{"compound": "hydroxylated α-Al2O3(0001) termination with 15.3 μ-OH/nm²", "system": "C atom (bonded to 3 H and C) of intact adsorbed AlH3(NEtMe2), coverage 0.73 per nm²", "method": "PBEsol ΔSCF on r2SCAN+rVV10 geometries", "remark": "not checked against measurements", "core-level C 1s binding-energy shift (relative to C bonded to 3 H and C in gaseous AlH3(NEtMe2)) [eV]": -1.06}
{"compound": "V_O in amorphous Ga-Zn-O (Ga:Zn = 1:1 at. ratio)", "system": "162-atom sample no. 5, Fermi level at the conduction band minimum, against ½O2", "method": "HSE06 (relaxed in HSE06)", "remark": "a learned potential made the glass; not checked against measurements", "formation energy at the most stable site (charge +2) [eV]": 3.35}